Simulation summary

- CrPt2Al in P4/mmm, neutral Cr-on-Al antisite (Cr_{Al}), 32-atom cell, from the pure elements: PBEsol (remark: doubtful) E_form 0.9 eV
- MgYLuNi9 in R3m: r2SCAN ρ_calc 8.441 g/cm3, average nearest-neighbor distance 2.503 Å, cell length a 4.853 Å, c-axis length 23.62 Å, average nearest-neighbor distance around Y (CN = 15) 2.985 Å, average nearest-neighbor distance around Lu (CN = 15) 2.878 Å
- La2Zn5Al3 in P-4m2, neutral Al vacancy defect (Vac_{Al}) (5-fold site), 30-atom cell, from the pure elements: HSE06 (remark: doubtful: it includes the strain energy of another functional's geometry) E_form 1.4 eV
- Mn3PtNi4 in C2/m: PBEsol+DMFT largest paramagnetic-state d-shell local moment at long times 3.511 μ_B, highest instantaneous on-site magnetic moment of the d electrons 3.675 μ_B
- antiperovskite Ba3SnO in Pm-3m: MACE-MPA-0 (machine-learned potential) G_VRH 24.14 GPa, Young's modulus (Voigt–Reuss–Hill average) 60.39 GPa, elastic modulus C11 73.85 GPa, elastic modulus C12 23.67 GPa, elastic modulus C44 23.53 GPa, polycrystalline Poisson's ratio ν (Hill average) 0.251
- Mg7In in Fm-3m, Ga substituting for In (Ga_{In}), 1 in 8: r2SCAN cell length a 8.953 Å, average bond length at the dopant site (12 nearest neighbors) 3.119 Å, relative change in volume per atom -0.581 %
- Ca3LaY3Te8 in R-3m: HSE12 density of states within about 0.4 eV of the Fermi energy 0.280 states/eV per atom
- HfLiAu3Hg in Cm: vdW-DF-cx density of states within about 0.4 eV of the Fermi energy 0.366 states/eV per atom
- Mn3Sn2 in R-3m: PBEsol (remark: not the ground state) formation energy per atom 0.0 eV atom⁻¹
- Hf2GaN(11-20) surface in R3m, 7.9 Å film: r2SCAN average nearest-neighbor distance 2.279 Å, height difference between the highest and lowest nuclei in the film 6.404 Å, shortest nearest-neighbor distance 2.071 Å
- Ge3Si2C in P3m1, (11-20) surface, 3.7 Å film: HSE06 computed minimum direct energy gap 1.288 eV
- Sc2PBi in R-3m, Zr substituting for Sc (Zr_{Sc}), 1 in 14: optB88-vdW density of states within about 0.4 eV of the Fermi energy 0.414 states/eV per atom
- BaSrNCl(11-20) surface in R3m, 11.8 Å film: r²SCAN+D4+SOC computed energy band gap 1.2 eV
- Mg3SeTe2(0 1 0) surface in Cc, 20.0 Å film: r2SCAN E_vac − E_CBM 3.0 eV
- HfZr2Ti4N7 in R3m, Pb substituting for Ti (Pb_{Ti}) (site 1 of 4), 8.33% Pb: r2SCAN density of states within about 0.4 eV of the Fermi energy 0.362 states/eV per atom
- CaMg2Cu4, slab cut parallel to the (100) plane, about 13 Å thick (on the ordered crystal's own axes), with Ag for the outermost Cu: LDA density of states within about 0.2 eV of the Fermi energy 0.431 states/eV per atom